Simulation summary

Formula, Symmetry, System, Method, Remark, Result
monoclinic HfO2, P21/c, "Mg on Hf's site next to interstitial Cu, charge 0, spin 1/2, about C1 symmetry, nucleus: O with 1 Cu at 1.93 Å and 3 Hf at 2.12 to 2.19 Å, 1.93 Å from the atom with the most spin", r2SCAN on HSE06 geometries, in a test radical the isotropic part was over 25% off the all-electron value, isotropic ¹⁷O hyperfine constant A_iso -33.7 MHz; ¹⁷O dipolar hyperfine coupling T (A∥ = a_iso + 2T) -16.4 MHz
corundum (Al₂O₃), -, "yttrium-on-aluminum substitution paired with an oxygen self-interstitial, charge +1, spin 1/2, about C1 symmetry, nucleus: O with 3 Al at 1.85 to 1.98 Å and 1 Y at 2.31 Å, 3.34 Å from the atom with the most spin", PBEsol on HSE06 geometries, -, isotropic ¹⁷O hyperfine constant A_iso -11.6 MHz; ¹⁷O dipolar hyperfine coupling T (A∥ = a_iso + 2T) -11.6 MHz; ¹⁷O NQCC 2.21 MHz; atomic spin population (Voronoi partitioning) 0.071 electrons